Computed values

Formula; System; Functional; Remark; Result
amorphous SiO2 with a methylated surface, used as a model of SiOCH, having 2.8 Si-CH3 and 1.4 OH per square nanometer; reaction O-H* + HfCl4 → O-HfCl3* + HCl, 1.45 nm² cell; rev-vdW-DF2//r²SCAN+rVV10; "r2SCAN+rVV10 missed its lab check on barriers; one patch of a glass that a learned potential made; the slab may have a lower form"; "E_TS − E_IS, with the adsorbed state as initial state (IS) 0.59 eV; transition-state energy referenced to the reactants at infinite separation -0.22 eV"
β-Si3N4(0001) with 6.0 NH2 and 6.0 NH per nm²; etch step (*N)2(*NH)Si(NH2) + HBr(g) → (*N)2(*NH)SiBr + NH3(g) (HBr replacing NH2), 1.50 nm² cell; rev-vdW-DF2//r²SCAN+rVV10; "r2SCAN+rVV10 missed its lab check on barriers; a higher saddle may lie on the way; the saddle covers only a later part of the step"; "energy barrier from the start of the reaction path 1.78 eV; energy of the TS referenced to the separated reactants 0.71 eV"